DFT results

(101)-oriented HfZnZr4 surface in P4/mmm, t_film = 12.2 Å
functional: r²SCAN
average nearest-neighbor distance: 2.999 Å
distance between the top and bottom atomic planes of the slab: 11.15 Å
shortest interatomic distance: 2.889 Å

(100)-oriented HfN4Sc5 surface in C2/m, t_film = 6.7 Å
functional: r²SCAN
average nearest-neighbor distance: 2.207 Å
distance between the top and bottom atomic planes of the slab: 4.498 Å
shortest interatomic distance: 2.189 Å